Simulation summary

## Zn2Mn2Nb2O9 (P-3c1)
r2SCAN+U results
root-mean-square displacement of Zn along one axis at 298 K: 0.104 Å
root-mean-square displacement of Mn along one axis at 298 K: 0.085 Å
root-mean-square displacement of Nb along one axis at 298 K: 0.067 Å
root-mean-square displacement of O along one axis at 298 K: 0.087 Å

## SmCoGe2 (Cmcm)
r²SCAN results
root-mean-square displacement of Sm along one axis at 298 K: 0.078 Å
root-mean-square displacement of Co along one axis at 298 K: 0.080 Å
root-mean-square displacement of Ge along one axis at 298 K: 0.083 Å

## D88 V5Si3
r²SCAN results
root-mean-square displacement of V along one axis at 298 K: 0.063 Å
root-mean-square displacement of Si along one axis at 298 K: 0.064 Å

## CuCrP2Se6 (C2)
r2SCAN+rVV10 results
remark: At 298 K the displacement of Cu is too large for harmonic theory to hold
root-mean-square displacement of Cu along one axis at 298 K: 0.407 Å
root-mean-square displacement of Cr along one axis at 298 K: 0.100 Å
root-mean-square displacement of P along one axis at 298 K: 0.102 Å
root-mean-square displacement of Se along one axis at 298 K: 0.118 Å

## Ca6FeN5 (P6_3/mcm)
r²SCAN results
root-mean-square displacement of Ca along one axis at 298 K: 0.090 Å
root-mean-square displacement of Fe along one axis at 298 K: 0.076 Å
root-mean-square displacement of N along one axis at 298 K: 0.099 Å

## type-II clathrate Si (Fd-3m)
r²SCAN results
root-mean-square displacement of Si along one axis at 298 K: 0.078 Å

## Mn2Os(CN)6 (P-31m)
r²SCAN results
root-mean-square displacement of Mn along one axis at 298 K: 0.097 Å
root-mean-square displacement of Os along one axis at 298 K: 0.079 Å
root-mean-square displacement of C along one axis at 298 K: 0.097 Å
root-mean-square displacement of N along one axis at 298 K: 0.118 Å

## Ag6MnGeS8 (F-43m)
r²SCAN results
root-mean-square displacement of Ag along one axis at 298 K: 0.185 Å
root-mean-square displacement of Mn along one axis at 298 K: 0.127 Å
root-mean-square displacement of Ge along one axis at 298 K: 0.112 Å
root-mean-square displacement of S along one axis at 298 K: 0.141 Å

## Cu3VSe2S2 (Cmm2)
r²SCAN results
root-mean-square displacement of Cu along one axis at 298 K: 0.113 Å
root-mean-square displacement of V along one axis at 298 K: 0.080 Å
root-mean-square displacement of Se along one axis at 298 K: 0.098 Å
root-mean-square displacement of S along one axis at 298 K: 0.097 Å

## kagome FeSn (P6/mmm)
r²SCAN results
root-mean-square displacement of Fe along one axis at 298 K: 0.075 Å
root-mean-square displacement of Sn along one axis at 298 K: 0.086 Å

## ZrRhSn (P-62c)
r²SCAN results
root-mean-square displacement of Zr along one axis at 298 K: 0.078 Å
root-mean-square displacement of Rh along one axis at 298 K: 0.076 Å
root-mean-square displacement of Sn along one axis at 298 K: 0.073 Å

## C6H6N9Na3O3 (P-62c)
r2SCAN+rVV10 results
root-mean-square displacement of Na along one axis at 298 K: 0.140 Å
root-mean-square displacement of C along one axis at 298 K: 0.112 Å
root-mean-square displacement of O along one axis at 298 K: 0.150 Å
root-mean-square displacement of N along one axis at 298 K: 0.129 Å
root-mean-square displacement of H along one axis at 298 K: 0.206 Å

## AuCrSnSe3 (Cmcm)
r²SCAN results
root-mean-square displacement of Au along one axis at 298 K: 0.127 Å
root-mean-square displacement of Cr along one axis at 298 K: 0.099 Å
root-mean-square displacement of Sn along one axis at 298 K: 0.127 Å
root-mean-square displacement of Se along one axis at 298 K: 0.101 Å

## CdThMo3O12 (P6_3/m)
r²SCAN results
root-mean-square displacement of Cd along one axis at 298 K: 0.096 Å
root-mean-square displacement of Th along one axis at 298 K: 0.076 Å
root-mean-square displacement of Mo along one axis at 298 K: 0.083 Å
root-mean-square displacement of O along one axis at 298 K: 0.124 Å

## Mg2CoCr3S8 (R-3m)
r²SCAN results
root-mean-square displacement of Mg along one axis at 298 K: 0.091 Å
root-mean-square displacement of Co along one axis at 298 K: 0.072 Å
root-mean-square displacement of Cr along one axis at 298 K: 0.077 Å
root-mean-square displacement of S along one axis at 298 K: 0.082 Å

## double perovskite Sm2MgIrO6
r²SCAN results
root-mean-square displacement of Sm along one axis at 298 K: 0.068 Å
root-mean-square displacement of Mg along one axis at 298 K: 0.068 Å
root-mean-square displacement of Ir along one axis at 298 K: 0.051 Å
root-mean-square displacement of O along one axis at 298 K: 0.078 Å

## Ca2Zn2P3 (C2/m)
r²SCAN results
root-mean-square displacement of Ca along one axis at 298 K: 0.093 Å
root-mean-square displacement of Zn along one axis at 298 K: 0.098 Å
root-mean-square displacement of P along one axis at 298 K: 0.085 Å

## Sr2Zr7O16 (R-3)
r²SCAN results
root-mean-square displacement of Sr along one axis at 298 K: 0.072 Å
root-mean-square displacement of Zr along one axis at 298 K: 0.057 Å
root-mean-square displacement of O along one axis at 298 K: 0.073 Å

## Ni4TiGeO8 (F-43m)
r2SCAN+U results
root-mean-square displacement of Ni along one axis at 298 K: 0.063 Å
root-mean-square displacement of Ti along one axis at 298 K: 0.059 Å
root-mean-square displacement of Ge along one axis at 298 K: 0.056 Å
root-mean-square displacement of O along one axis at 298 K: 0.071 Å

## MgNiCo3O8 (R-3m)
r2SCAN+U results
root-mean-square displacement of Mg along one axis at 298 K: 0.078 Å
root-mean-square displacement of Ni along one axis at 298 K: 0.068 Å
root-mean-square displacement of Co along one axis at 298 K: 0.059 Å
root-mean-square displacement of O along one axis at 298 K: 0.074 Å

## stannite-type CuZn2InS4
r²SCAN results
root-mean-square displacement of Cu along one axis at 298 K: 0.123 Å
root-mean-square displacement of Zn along one axis at 298 K: 0.106 Å
root-mean-square displacement of In along one axis at 298 K: 0.099 Å
root-mean-square displacement of S along one axis at 298 K: 0.093 Å

## CuAu2F8 (P2_1/c)
r²SCAN results
root-mean-square displacement of Cu along one axis at 298 K: 0.116 Å
root-mean-square displacement of Au along one axis at 298 K: 0.110 Å
root-mean-square displacement of F along one axis at 298 K: 0.143 Å

## MgCd3Te4 (I-42m)
r2SCAN+rVV10 results
root-mean-square displacement of Mg along one axis at 298 K: 0.145 Å
root-mean-square displacement of Cd along one axis at 298 K: 0.154 Å
root-mean-square displacement of Te along one axis at 298 K: 0.132 Å

## MgCdGe2As4 (I-4)
r2SCAN+rVV10 results
root-mean-square displacement of Mg along one axis at 298 K: 0.121 Å
root-mean-square displacement of Cd along one axis at 298 K: 0.127 Å
root-mean-square displacement of Ge along one axis at 298 K: 0.097 Å
root-mean-square displacement of As along one axis at 298 K: 0.102 Å